* bare noncrystalline HfO2, reaction [C6H5N]H* + HfCl4 → [C6H5N]HfCl3* + HCl at a full inhibitor layer of aniline (bound by aniline → C6H6N* + H*; 1.7 per nm²), less one molecule per cell,, 1.19 nm² cell: HSE06-D3(BJ)//r2SCAN+rVV10 (remark: not checked against measurements; one patch of a glass that a learned potential made; the reference layer relaxed to a lower form) reaction energy (from the separated reactants to the separated products) -1.48 eV
* pristine Mo(110), reaction MoO2Cl2 → MoOCl2* + O* at a full inhibitor layer of CF3C2H4SH (bound by CF3C2H4SH → C3H4SF3* + ½ H2; 5.9 per nm²), less one molecule per cell,, 1.54 nm² cell: r2SCAN+rVV10 (remark: not checked against measurements; other bonds change too; the inhibitors move aside, over an unknown barrier; the reference layer relaxed to a lower form) reaction energy (from the separated reactants to the adsorbed products) -3.64 eV
* amorphous SiO2 with 4.1 OH per nm², reaction O-H* + NiCp2 → O-Ni(C5H5)* + CpH (NiCp2 = bis(cyclopentadienyl)nickel), 1.45 nm² cell: optB88-vdW//r2SCAN+rVV10 (remark: not checked against measurements; its electronic state is in doubt; one patch of a glass that a learned potential made; the reference surface relaxed to a lower form; the slab has a lower form) reaction energy (from the separated reactants to the adsorbed products) -0.67 eV, desorption energy of the gaseous product 0.88 eV
* pristine Ru(0001), reaction Cu(dmap)2 → Cu(dmap)* + dmap* (Cu(dmap)2 = bis(1-dimethylamino-2-propoxo)copper), 1.57 nm² cell: optB88-vdW//r2SCAN+rVV10 (remark: not checked against measurements) reaction energy (from the separated reactants to the adsorbed products, with the surface annealed) -4.42 eV
* model of the native oxide film on cobalt, wurtzite CoO(0001) with bridging OH at a surface density of 5.7 nm⁻², reaction MoO2Cl2 → MoO2Cl* + Cl* at a full inhibitor layer of 3-hexyne (bound by hexyne + H* → C6H11*; 2.8 per nm²), 1.40 nm² cell: optB88-vdW//r2SCAN+rVV10 (remark: not checked against measurements; other bonds change too; this method nearly closes the oxide's gap) reaction energy (from the separated reactants to the adsorbed products) -1.16 eV
* pristine W(110), reaction C7H18NSi* → CH2* + C6H16NSi* at a full inhibitor layer of (diethylamino)trimethylsilane (bound by SiMe3(NEt2) → SiC7H18N* + ½ H2; 2.0 per nm²), 1.48 nm² cell: optB88-vdW//r2SCAN+rVV10 (remark: r2SCAN+rVV10 missed its lab check on layers' densities and losses; the products may lie far above their lowest places) reaction energy (to the adsorbed products) -0.42 eV
* TiN(100) (clean surface), reaction SiMe2(C2H4CF3)(NMe2) → SiMe2(C2H4CF3)* + NMe2* (SiMe2(C2H4CF3)(NMe2) = (dimethylamino)dimethyl(3,3,3-trifluoropropyl)silane), 1.16 nm² cell: optB88-vdW//r2SCAN+rVV10 (remark: not checked against measurements) reaction energy (from the separated reactants to the adsorbed products) -0.56 eV
* amorphous TiO2 (4.1 OH per nm²) after chemisorption of MoO2(acac)2 as O-MoO2(acac)* at O-H* sites with release of acetylacetone (Hacac), reaction MoO2(acac)* + H2 → MoHO2* + Hacac, 1.46 nm² cell: rev-vdW-DF2//r2SCAN+rVV10 (remark: not checked against measurements; one patch of a glass that a learned potential made; the precursor's own reaction is doubtful) reaction energy (from the separated reactants to the adsorbed products) 0.69 eV, reaction energy (from the separated reactants to the separated products) 1.89 eV, desorption energy of the gaseous product 1.20 eV
* native oxide of molybdenum, modeled as amorphous MoO3 with 4.1 OH per nm², reaction O-H* + Ru(cymene)(chd) → O-Ru(cymene)(chd·H)* (Ru(cymene)(chd) = (1,3-cyclohexadiene)(p-cymene)ruthenium), 1.46 nm² cell: optB88-vdW//r2SCAN+rVV10 (remark: not checked against measurements; one patch of a glass that a learned potential made) reaction energy (from the separated reactants to the adsorbed products, with the surface annealed) -1.50 eV
* bare Cu(111), reaction Ru(dmpd)2 → C14H21Ru* + H* (by C-H scission; Ru(dmpd)2 = bis(2,4-dimethylpentadienyl)ruthenium), 1.48 nm² cell: rev-vdW-DF2//r2SCAN+rVV10 (remark: not checked against measurements) reaction energy (from the separated reactants to the adsorbed products) -0.13 eV
* amorphous WO3 with 4.1 OH per nm² (a model of tungsten's native oxide), carrying the product of O-H* + Ru(dmbd)(CO)3 → O-Ru(CO)3(dmbd·H)*, reaction Ru(CO)3(dmbd·H)* + H2 → RuH(CO)3* + dmbd·H2, 1.46 nm² cell: optB88-vdW//r2SCAN+rVV10 (remark: not checked against measurements; one patch of a glass that a learned potential made) reaction energy (from the separated reactants to the separated products) 0.04 eV
* uncovered cubic TaN(100) in a distorted form, reaction Ta(NMe2)5 → Ta(NMe2)4* + NMe2* (Ta(NMe2)5 = pentakis(dimethylamido)tantalum) at a full inhibitor layer of acetic acid (bound by AcOH → C2H3O2* + ½ H2; 5.2 per nm²), less one molecule per cell,, 1.54 nm² cell: r2SCAN+rVV10 (remark: not checked against measurements; a product has no bond to the surface, and might desorb; its electronic state is in doubt; the ideal slab's distortion is peculiar to this cell) reaction energy (from the separated reactants to the adsorbed products) -0.88 eV
* amorphous Si3N4 surface with 4.3 NH2 nm⁻² and 4.3 NH nm⁻², reaction N-H* + Al(iBu)3 → N-Al(iBu)2* + isobutane (Al(iBu)3 = triisobutylaluminium), 2.33 nm² cell: rev-vdW-DF2//r2SCAN+rVV10 (remark: not checked against measurements; its edge-sharing tetrahedra may be unusually reactive; one patch of a glass that a learned potential made; the slab has a lower form) reaction energy (from the separated reactants to the adsorbed products) -2.68 eV, reaction energy (from the separated reactants to the separated products) -2.29 eV, reaction energy (from the separated reactants to the separated products, with the surface annealed) -2.40 eV, desorption energy of the gaseous product 0.39 eV
* Si(100)-(2×1), with one NH2 and one H on each dimer, and every NH2 on the same side of the row, reaction Ru(tmm)(CO)3 → Ru(tmm)(CO)2* + CO (Ru(tmm)(CO)3 = tricarbonyl(trimethylenemethane)ruthenium) at a full inhibitor layer of butanethiol (bound by BuSH + NH2* → C4H9S* + NH3; 3.4 per nm²), less one molecule per cell,, 1.18 nm² cell: HSE06-D3(BJ)//r2SCAN+rVV10 (remark: not checked against measurements) reaction energy (from the separated reactants to the adsorbed products) 0.97 eV